| formula | symmetry | system | method | remark | E_f [eV] |
|---|---|---|---|---|---|
| Na2AgCuO4 | Pm | neutral Cu-on-Ag antisite, under +0.5% of biaxial strain in the (100) plane (on the ordered crystal's own axes), 32-atom cell, from the pure elements | DFT-PBE | doubtful | -1.3 |
| In2O3 (indium oxide) | No. 160 | neutral vacant O site (VO) (site 2 of 3), 35-atom host supercell, O-rich regime | DFT-PBEsol | - | 3.1 |
| SnZnSeTe | No. 160 | neutral Te-on-Sn antisite (TeSn), 28-atom supercell, elemental reference states | PBE+D3(BJ) | - | 1.2 |
| In2Ga2Se3Te | No. 156 | neutral Se-on-Te antisite (SeTe), 32-atom supercell, elemental reference states | PBE+D3 | doubtful: it includes the strain energy of another functional's geometry | -0.7 |
| WZ gallium arsenide | - | neutral interstitial Li (Li_i), 36-atom host supercell, Ga-rich regime | SevenNet-l3i5 (machine-learned potential) | - | -0.6 |
| PdZn | No. 166 | neutral vacant Zn site (VZn), 32-atom host supercell, Pd-rich regime | PET-OMAD-S (machine-learned potential) | - | 0.6 |
| gamma-GaSe | R3m | neutral Ga vacancy (site 1 of 2), under +2% of biaxial strain in the (0001) plane, 28-atom cell, Se-rich | revPBE+D3(BJ) | doubtful: it includes the strain energy of another functional's geometry | 1.8 |
| Mo4Se5S3 | No. 8 | neutral vacant Se site (VSe) (site 5 of 5), 24-atom supercell, elemental reference states | r2SCAN+D3(BJ) | - | 3.2 |
| NbSeTe | No. 8 | neutral vacant Te site (VTe) (site 1 of 3), 27-atom supercell, elemental reference states | PBE+D3(BJ) | - | 2.4 |
| WTiMo2Te8 | No. 25 | neutral vacant Te site (VTe) (next to 1 Mo and 2 Ti), 24-atom supercell, elemental reference states | rev-vdW-DF2 | - | 1.7 |
| Al2AsSb | No. 160 | neutral Sb-on-As antisite (SbAs), 28-atom supercell, elemental reference states | DFT (LDA) | doubtful: it includes the strain energy of another functional's geometry | 0.4 |
| Ga4P3As | No. 38 | neutral Ga-on-P antisite (GaP) (site 1 of 2), 32-atom supercell, elemental reference states | MACE-MPA-0 (machine-learned potential) | - | 1.5 |
| rutile-type iridium oxide | - | neutral vacant O site (VO), 24-atom host supercell, Ir-rich regime | SevenNet-l3i5 (machine-learned potential) | - | 2.4 |
| Hf2N2S | No. 71 | neutral vacant S site (VS), 25-atom supercell, elemental reference states | MACE-MPA-0 (machine-learned potential) | - | 3.7 |
| Sc2In2AlN5 | No. 160 | neutral Al-on-Sc antisite (AlSc) (site 2 of 2), 40-atom supercell, elemental reference states | PET-OMat-S (machine-learned potential) | - | 2.0 |
| Al2PAs | No. 160 | neutral Al self-interstitial (Al_i), 28-atom supercell, elemental reference states | DFT (LDA) | doubtful: it includes the strain energy of another functional's geometry | 3.0 |